Calculated properties

Task: estimate the DFT-HSE06 result for a Sc dopant on a Si site (ScSi) in alpha-quartz silica (charge 0, spin 1/2, about C1 symmetry, nucleus: Si with 4 O at 1.60 to 1.63 Å, 4.17 Å from the atom with the most spin) (remark: HSE06, which gave the structure, may spread the hole too far; the isotropic part lacks core polarization).
Answer: ²⁹Si A-tensor principal component of least magnitude 0.54 MHz, ²⁹Si hyperfine parameter A2 (principal values ordered by magnitude) 1.03 MHz and largest-magnitude principal value of the ²⁹Si hyperfine tensor 1.07 MHz

Q: What does DFT-HSE06 give for substitutional Au (AuSi) in diamond cubic silicon (charge 0, spin 1/2, about C1 symmetry, nucleus: Si with 3 Si at 2.30 to 2.39 Å and 1 Au at 2.41 Å, 3.82 Å from the atom with the most spin) (remark: not the lowest state that a search found; the ground state is unsure; rough, as it's sensitive to the k-mesh; the isotropic part lacks core polarization)?
A: The ²⁹Si A-tensor principal component of least magnitude is 39.4 MHz, the ²⁹Si hyperfine parameter A2 (principal values ordered by magnitude) is 41.2 MHz and the largest-magnitude principal value of the ²⁹Si hyperfine tensor is 68.9 MHz.

Task: estimate the DFT-HSE06 result for a defect pair of an Al dopant on a Si site and a C self-interstitial (Al_{Si}–Cᵢ) in 4H-silicon carbide (4H polytype, charge 0, spin 1/2, on the quasi-cubic site of Si, about Cs symmetry, nucleus: Si with 4 C at 1.85 to 1.90 Å, 4.54 Å from the atom with the most spin, mean of 2 alike) (remark: rough, as it's sensitive to the k-mesh; the isotropic part lacks core polarization).
Answer: ²⁹Si A-tensor principal component of least magnitude -11.4 MHz, ²⁹Si hyperfine parameter A2 (principal values ordered by magnitude) -11.5 MHz and largest-magnitude principal value of the ²⁹Si hyperfine tensor -14.1 MHz

Task: estimate the DFT-HSE06 result for a Ge vacancy defect (VGe) in zinc blende Si₀.₅Ge₀.₅ (an ordered alloy, charge -1, spin 1/2, about Cs symmetry, nucleus: Si with 4 Ge at 2.40 to 2.43 Å, 7.52 Å from the atom with the most spin) (remark: a lower, rearranged state exists; the state is in doubt; the ground state is unsure; the isotropic part lacks core polarization).
Answer: ²⁹Si A-tensor principal component of least magnitude -18.6 MHz, ²⁹Si hyperfine parameter A2 (principal values ordered by magnitude) -19.3 MHz and largest-magnitude principal value of the ²⁹Si hyperfine tensor -32.1 MHz

Task: estimate the DFT-HSE06 result for a C dopant on a Si site (CSi) in beta-silicon nitride in P6₃/m (charge +1, spin 1/2, about Cs symmetry, nucleus: Si with 4 N at 1.73 Å, 1.73 Å from the atom with the most spin) (remark: the isotropic part lacks core polarization).
Answer: ²⁹Si A-tensor principal component of least magnitude 31.1 MHz, ²⁹Si hyperfine parameter A2 (principal values ordered by magnitude) 31.8 MHz and largest-magnitude principal value of the ²⁹Si hyperfine tensor 33.0 MHz

Q: What does DFT-HSE06 give for B on Si's site next to interstitial H in Si2N2O in Cmc21 (charge -1, spin 1/2, about C1 symmetry, nucleus: Si with 1 O at 1.63 Å and 3 N at 1.72 to 1.73 Å, 2.84 Å from the atom with the most spin) (remark: this charge is never the stable one; the isotropic part lacks core polarization)?
A: The ²⁹Si A-tensor principal component of least magnitude is -1.27 MHz, the ²⁹Si hyperfine parameter A2 (principal values ordered by magnitude) is -1.33 MHz and the largest-magnitude principal value of the ²⁹Si hyperfine tensor is -2.85 MHz.